Simulation summary

- MoSnPt3Se10 (P3m1, no. 156): PET-OMat-S (machine-learned potential) (remark: doubtful: it includes the strain energy of another functional's geometry) heat of formation -0.34 eV/atom
- CeAg3Sb2 (P-3m1, no. 164): LDA (remark: doubtful: it includes the strain energy of another functional's geometry) heat of formation -0.31 eV/atom
- Cu3SbTe4 (I-42m, no. 121): r2SCAN heat of formation -0.10 eV/atom
- GaSiO3 (P-31m, no. 162): LAK heat of formation -2.49 eV/atom
- AcInOS2 (P4/nmm, no. 129): MACE-MPA-0 (machine-learned potential) heat of formation -1.88 eV/atom
- Y3Ir3Sn (Cmcm, no. 63): MACE-MPA-0 (machine-learned potential) heat of formation -0.78 eV/atom
- Pr2Fe3CoSi4 (P4mm, no. 99): PBE heat of formation -0.53 eV/atom
- ZrNiRh2 (Pmmm, no. 47): PET-OMat-S (machine-learned potential) heat of formation -0.62 eV/atom
- Ge2SnSi3C6 (P1, no. 1): HSE06 heat of formation 0.54 eV/atom
- Ta3Ti3In2 (I4mm, no. 107): SOGGA heat of formation -0.14 eV/atom
- PtAgRu6 (P4/mmm): SevenNet-0 (machine-learned potential) heat of formation 0.31 eV/atom
- LaLi5 (F-43m, no. 216): optB86b-vdW (remark: doubtful: it includes the strain energy of another functional's geometry) heat of formation 0.09 eV/atom
- Mg3HfTi2Pd6 (Cmmm, no. 65): PBEsol heat of formation -0.64 eV/atom
- In4Ga2Se5S (P3m1): LDA (remark: doubtful: it includes the strain energy of another functional's geometry) heat of formation -0.50 eV/atom
- ZnGeTe (P3m1, no. 156): r²SCAN+rVV10 heat of formation 0.10 eV/atom
- ZrNiCuIn (F-43m, no. 216): PBEsol heat of formation -0.38 eV/atom
- NiTa2H12 (P-1): rVV10 heat of formation 0.15 eV/atom
- Rh7Tl (Fm-3m, no. 225): PBEsol heat of formation 0.11 eV/atom
- BaVSbO6 (P312, no. 149): WC (remark: doubtful: it includes the strain energy of another functional's geometry) heat of formation -2.19 eV/atom
- TiTaCo4Ni2 (Pmm2): r2SCAN (remark: doubtful) heat of formation -0.22 eV/atom
- TaS2H (R3m, no. 160): rVV10 heat of formation -0.95 eV/atom
- Ba2Y2O5 (P21/c): LDA (remark: doubtful: it includes the strain energy of another functional's geometry) heat of formation -3.17 eV/atom
- HfZrTi2As2 (Cmcm, no. 63): HSE06 (remark: doubtful: it includes the strain energy of another functional's geometry) heat of formation -1.08 eV/atom
- LiTaO2 (P3m1, no. 156), P3m1 ordering, 25% unlike pairs: r2SCAN heat of formation -2.03 eV/atom